Relaxed structures from a DFT study of the aqueous cleavage of the Ge-O bond of Ge(SiH3)3-OH (a cluster model of SiGe) by F⁻; 3 further explicit waters

They can include metastable forms and fragments. Learned potentials proposed many of the starting structures.

The reactants' complex (1 F, 1 Ge, 16 H, 4 O and 3 Si atoms, charge -1, singlet), relaxed in B3LYP-D4 in a continuum of water:
25
pbc="F F F"
Si 0.338 -1.393 2.681
Ge 0.82 -0.843 0.392
Si 2.856 -1.85 -0.375
Si -1.029 -1.318 -1.07
O 1.196 0.954 0.312
F -0.929 2.383 0.601
O -1.4 2.585 -1.933
O -2.954 1.26 1.766
O 1.267 1.757 -2.357
H 0.08 -2.852 2.799
H -0.857 -0.651 3.158
H 1.497 -1.038 3.543
H 2.724 -3.33 -0.339
H 3.989 -1.445 0.498
H 3.146 -1.424 -1.768
H -0.701 -0.952 -2.471
H -1.323 -2.775 -1.01
H -2.24 -0.57 -0.645
H 0.374 1.504 0.478
H -2.058 1.911 -2.157
H -1.27 2.505 -0.943
H -2.167 1.677 1.314
H -3.066 0.408 1.32
H 1.376 1.445 -1.429
H 0.331 2.054 -2.367

The products' complex (1 F, 1 Ge, 16 H, 4 O and 3 Si atoms, charge -1, singlet), relaxed in B3LYP-D4 in a continuum of water:
25
pbc="F F F"
Si 2.774 0.762 1.175
Ge 1.544 0.728 -0.879
Si 1.734 -1.251 -2.214
Si -0.55 1.893 -0.921
O 0.205 -0.945 0.542
F 2.592 1.905 -1.907
O -3.335 -0.457 1.187
O -2.108 -1.872 -0.547
O -1.27 0.115 2.582
H 1.871 1.087 2.309
H 3.847 1.789 1.11
H 3.397 -0.563 1.423
H 2.46 -2.308 -1.465
H 2.484 -0.949 -3.462
H 0.388 -1.761 -2.578
H -1.607 1.036 -1.515
H -0.418 3.127 -1.74
H -0.954 2.276 0.455
H -2.661 -1.317 0.137
H -0.571 -1.332 0.059
H -3.995 -0.961 1.684
H -2.271 -1.455 -1.406
H -2.143 -0.095 2.063
H -0.221 -0.531 1.336
H -1.193 1.08 2.571

An intermediate (1 F, 1 Ge, 16 H, 4 O and 3 Si atoms, charge -1, singlet), relaxed in B3LYP-D4 in a continuum of water:
25
pbc="F F F"
Si -2.695 -0.463 0.161
Ge -0.335 -0.196 -0.037
Si 0.998 -2.173 0.028
Si 0.61 1.763 0.933
O -0.151 0.336 -1.91
F -0.531 -0.725 2.198
O -1.613 2.591 -2.287
O 1.393 -1.069 3.869
O 2.485 0.733 -2.417
H -3.248 0.523 1.126
H -3.384 -0.254 -1.144
H -3.032 -1.83 0.639
H 2.169 -1.975 0.922
H 0.209 -3.324 0.54
H 1.512 -2.534 -1.323
H -0.374 2.413 1.839
H 1.815 1.41 1.728
H 1.015 2.761 -0.094
H -1.089 1.755 -2.175
H -2.527 2.333 -2.098
H -0.485 -0.353 -2.505
H 0.655 -0.933 3.205
H 2.179 -1.235 3.327
H 1.519 0.57 -2.258
H 2.905 -0.126 -2.264

An intermediate (1 F, 1 Ge, 16 H, 4 O and 3 Si atoms, charge -1, singlet), relaxed in B3LYP-D4 in a continuum of water:
25
pbc="F F F"
Si -1.078 1.767 0.471
Ge -0.964 0.215 -1.348
Si -1.23 -2.134 -0.975
Si 0.181 0.887 -3.338
O 1.36 -0.118 -0.607
F -2.756 0.432 -1.968
O -0.773 -1.757 2.832
O 1.467 -0.878 1.783
O 1.99 1.362 3.049
H -2.208 2.709 0.25
H 0.183 2.545 0.573
H -1.305 1.055 1.754
H -1.556 -2.768 -2.281
H -2.373 -2.36 -0.054
H -0.017 -2.781 -0.421
H 1.209 1.913 -3.021
H -0.776 1.458 -4.322
H 0.856 -0.283 -3.957
H 1.878 0.7 -0.63
H -1.435 -1.105 2.561
H 0.092 -1.427 2.421
H 1.424 -0.454 0.393
H 1.805 0.494 2.561
H 1.845 2.051 2.384
H 2.18 -1.524 1.891
